First-principles data

Within B3LYP-D4/C-PCM with 12 explicit outer waters, [SnF$_{3}$(H$_{2}$O)$_{3}$]+ (solvent: water) (octahedral, S = 0) is found to have an average first-shell Sn–F distance of 1.994 Å, a mean Sn–O(aqua) distance of 2.101 Å, a number of H-bonds donated to outer-shell waters of 6 and a number of H-bonds accepted by the solute from the outer waters of 3. [SnF(OH)(H$_{2}$O)$_{2}$](aq) (four-coordinate seesaw, total spin 0) was studied in B3LYP-D4/C-PCM with 12 explicit outer waters, where its average first-shell Sn–F distance equals 2.122 Å, its mean Sn–O(hydroxo) distance equals 2.118 Å, its mean Sn–O(aqua) distance equals 2.535 Å, its number of H-bonds donated to outer-shell waters equals 5 and its number of H-bonds accepted by the solute from the outer waters equals 5.